{"formula": "bare Al(111)", "case": "surface Al atom (bonded to 3 Al, and to 5 C and Pt of the adsorbate; 2.3 Å above the adsorbate-free surface's top heavy atom) beside reacted Pt(MeCp)Me3 (split into C3H9Pt (on Al) and C6H7 (on Al)), coverage 0.91 per nm²", "xc": "RPBE ΔSCF on r2SCAN+rVV10 geometries", "remark": "its lab check passed, but had no case like this; other products may be lower", "core-level Al 2p3/2 binding energy (from the Fermi level, calibrated to one measured line) [eV]": 73.55, "core-level Al 2p3/2 binding-energy shift (relative to the substrate's own line) [eV]": 0.90}
{"formula": "wurtzite AlN", "case": "calcium replacing aluminum complexed with lithium replacing aluminum, charge 0, spin 1/2, about C1 symmetry, nucleus: N with 1 N at 1.39 Å, 2 Al at 1.99 to 2.01 Å, 1 Li at 2.04 Å and 1 Ca at 2.48 Å, with the most spin", "xc": "r2SCAN on HSE06 geometries", "net spin on the atom (in its Voronoi cell) [electrons]": 0.401}
{"formula": "pristine RuAl(110)", "case": "ordered monolayer of the phosphonic acid C12H24F3O3P (R-PO(OH)2 → RPO3H* + ½ H2, R = 12,12,12-trifluorododecyl), 3.19 molecules per nm², 2 per cell", "xc": "BEEF-vdW on rev-vdW-DF2 geometries", "remark": "this kind of calculation missed its lab check; r2SCAN+rVV10's magnetism here may be an artefact; such changes were mostly too negative", "change in work function on coating [eV]": -0.66}
{"formula": "SiC", "sg": "F-43m", "case": "F on C's site at the Si core of the 90° Shockley partial, Burgers vector 1/6⟨112⟩, line along ⟨110⟩, glide plane (111), core structure: glide set, with the double-period reconstruction, one defect per 12.3 Å of line", "xc": "r2SCAN meta-GGA", "remark": "an electronic state is unsure", "distance from F to its nearest atom (at the core, charge +1) [Å]": 1.71, "Löwdin charge of F (at the core, charge +1) [e]": -0.43, "distance of its best site from the core's centre (charge +1) [Å]": 0.8, "excess Voronoi volume of its best site in the clean core (charge +1) [%]": 2.5}